ordered Ga0.75Al0.25As [P-4m2], Ge(As) defect (next to 2 Al and 2 Ga), 1 of 16 replaced by PBEsol (remark: doubtful) => substitution energy E_sub 1.39 eV
pavonite (AgBi3S5), Cd(Bi) defect (site 1 of 3), 1 of 18 replaced by SevenNet-0 (machine-learned potential) => substitution energy E_sub -0.28 eV